Compound & Symmetry & Theory & Convex hull distance ΔE_hull [meV atom⁻¹] & Theoretical density [g/cc] \\
\hline
CsCrCl3 & C2/c, No. 15 & r2SCAN+U+rVV10 & 0.0 & 3.53 \\